With MACE-MPA-0 (machine-learned potential), we obtain for monoclinic Ti$_{4}$TaRu in C2/m a Hill-averaged shear modulus G$_{H}$ of 51.22 GPa, a Hill Young's modulus E$_{H}$ of 139.3 GPa, a Poisson's ratio (Hill) of 0.360, an aggregate compressional wave velocity V$_{P}$ of 5.392 km/s, a transverse acoustic velocity v$_{T}$ in polycrystalline form of 2.519 km/s and a Θ$_{D}$ (elastic) of 333.5 K.
With PET-OMat-S (machine-learned potential), we obtain for hexagonal HfTaNb$_{4}$N$_{6}$ in P$\bar{6}$m2 a Hill-averaged shear modulus G$_{H}$ of 165.1 GPa, a Hill Young's modulus E$_{H}$ of 421.9 GPa, a single-crystal elastic constant C11 of 538.3 GPa, a single-crystal elastic constant C12 of 216.1 GPa, a single-crystal elastic constant C13 of 190.2 GPa and a single-crystal elastic constant C33 of 579.4 GPa.